formula & symmetry & theory & result \\
\hline
Sc4LiAg3 & P4/mmm, tetragonal & GGA-PBEsol & average volume per atom 19.6 Å³/atom \\
C16H24Cl4CuN2 & C2, monoclinic & rVV10 & formation energy from the elements -0.28 eV atom⁻¹ \\